Computed values

SiSe2 in P21/c, self-trapped hole by r²SCAN+rVV10 => energy gain of the trapped state over the delocalized state 0.02 eV, energy level above the valence band maximum 0.22 eV, lattice deformation energy 0.20 eV
LaVO4 in P21/c, self-trapped hole by r²SCAN => energy gain of the trapped state over the delocalized state 0.49 eV, energy level above the valence band maximum 1.65 eV, lattice deformation energy 1.16 eV
K1 O2 Sc1 in R-3m, excess electron self-trapped as a small polaron by r²SCAN => energy gain of the trapped state over the delocalized state 0.03 eV, level position below the CBM 0.94 eV, lattice deformation energy 0.91 eV
α-PbO2-type SnO2, excess electron self-trapped as a small polaron by r²SCAN (remark: no self-trapped carrier was found) => energy gain of the trapped state over the delocalized state 0.00 eV
RbZr2(PO4)3 in R-3c, self-trapped hole by r²SCAN => energy gain of the trapped state over the delocalized state 0.80 eV, energy level above the valence band maximum 2.28 eV, lattice deformation energy 1.48 eV, hopping barrier 0.30 eV
monoclinic AlNbO4 in C2/m, self-trapped hole by r²SCAN => energy gain of the trapped state over the delocalized state 0.95 eV, energy level above the valence band maximum 2.08 eV, lattice deformation energy 1.13 eV, hopping barrier 0.35 eV
Al5 As3 S3 in Pmm2, self-trapped hole polaron by r²SCAN (remark: no self-trapped carrier was found) => energy gain of the trapped state over the delocalized state 0.00 eV
ordered Ga0.25Al0.75Sb in P-43m, self-trapped hole polaron by r²SCAN+rVV10 (remark: no self-trapped carrier was found) => energy gain of the trapped state over the delocalized state 0.00 eV